First-principles data

2H-WSe2 (space group P63/mmc)
functional: DFT-LDA
lowest Γ-point phonon frequency excluding acoustic modes (imaginary reported as negative): 25.46 cm-1

PbAg2SrCl6 (space group R-3), -1.5% uniaxial deformation along [1-100]
functional: r2SCAN meta-GGA
calculated energy band gap: 3.7 eV

Sn2GaSbS5 (space group R3m)
functional: rVV10
volume: 25 Å^3/atom

Ir3Ru3W2 (space group P-6m2)
functional: r2SCAN meta-GGA
calculated energy band gap: 0.0 eV